Computed values

Q: What does MEAM (force field) give for Fe$_5$Co$_2$Ni [#123]?
A: The shear modulus (Hill average) is 69.36 GPa, the Young's modulus (Hill average) is 186.3 GPa, the highest zone-centre vibration of the computed cell is 300.8 cm⁻¹, the energy relative to the I4/mmm order is 7.494 meV/atom and the Poisson's ratio (Hill average) is 0.343.

Q: What does r2SCAN give for CdAlBSnO$_6$ [#146]?
A: The calculated band gap is 2.73 eV.

Task: estimate the r2SCAN result for Ba$_4$CuAgAu$_2$O$_8$ [#139] (at 2.5 GPa).
Answer: lattice constant a 5.498 Å, lattice constant c 18.00 Å, density 7.585 g/cm³, mean distance to the nearest neighbour 2.145 Å, shortest distance from Au to its first shell of neighbours 1.972 Å and longest distance from Au to its first shell of neighbours 1.973 Å

Q: What does PBEsol give for WCr$_{10}$ [#12]?
A: The lowest optical phonon at the zone centre (negative if imaginary) is 106.3 cm⁻¹.

Task: estimate the LDA result for Hf$_2$Ni$_3$Si$_4$ [#164] (remark: doubtful: it includes the strain energy of another functional's geometry).
Answer: formation energy -0.47 eV/atom

Task: estimate the PET-MAD-S 1.6 (machine-learned potential) result for Cs$_4$TlAs$_3$ [#25].
Answer: lowest optical phonon at the zone centre (negative if imaginary) 11.74 cm⁻¹

Q: What does r²SCANh give for Ag$_2$SiO$_3$ [#19] (-1.6% uniaxial strain along [010])?
A: The calculated band gap is 1.70 eV.

Task: estimate the MEAM (force field) result for CrCo8 [I4/mmm].
Answer: bulk modulus 195 GPa

Task: estimate the PET-MAD-S 1.6 (machine-learned potential) result for MgZnSeTe [R3m].
Answer: formation energy -0.91 eV/atom

Task: estimate the r2SCAN result for Ir$_5$Pd [#123] (on the lattice of Pt5Pd).
Answer: density of states within about 0.2 eV of the Fermi level 1.127 states/eV per atom, shear modulus (Hill average) 142.5 GPa, Young's modulus (Hill average) 355.3 GPa, elastic constant C11 453.6 GPa, elastic constant C12 122.0 GPa and elastic constant C13 148.0 GPa

Task: estimate the r²SCAN+D3(BJ) result for W$_3$Se$_3$S$_2$Te [#8].
Answer: onset of strong absorption (10 per μm) 1.834 eV, reflectance at 589 nm 39.50 %, refractive index at 589 nm 4.316, extinction coefficient at 589 nm 0.524, refractive index at 193 nm 2.017 and extinction coefficient at 193 nm 2.340

Task: estimate the r2SCAN result for MnIrZn4 [C2/m].
Answer: bulk modulus 146 GPa

Task: estimate the r²SCAN+rVV10 result for SrLaAg$_2$Si$_2$ [#51] (on the lattice of SrLaZn2Si2).
Answer: density of states within about 0.4 eV of the Fermi level 0.392 states/eV per atom

Q: What does optB88-vdW give for IrRh5Al8 [P2/m]?
A: The density of states within about 0.4 eV of the Fermi level is 0.422 states/eV per atom.

Q: What does SevenNet-0 (machine-learned potential) give for Y$_3$Ni$_2$CuAl$_3$ [#189] (remark: without LO-TO splitting)?
A: The highest zone-center phonon frequency is 274 cm-1.

Q: What does LDA give for Pb$_3$O$_4$ [#55] (at 3 GPa)?
A: The mean electron effective mass is 0.46 m_e.